Computed values

* NaLiFeCl4 (Imma): r2SCAN+U electron density of states mass 25 m_e, effective density of conduction states at 300 K 3.1e+21 per cm³, distance to the next conduction band of its spin 0.00 eV, hole mass 32 m_e, hole density of states mass 14 m_e, effective density of valence states at 300 K 1.4e+21 per cm³
* tetragonal La3Nb2N5Se2 (I4/mmm, #139): DFT-r2SCAN electrons per atom (filled shells, La 5d) 1.4, band centre from the valence band top (filled shells, La 5d) -2.93 eV, electrons per atom (filled shells, La 4f) 0.2, band centre from the valence band top (filled shells, La 4f) -1.74 eV, electrons per atom (filled shells, Nb 4d) 2.9, band centre from the valence band top (filled shells, Nb 4d) -4.11 eV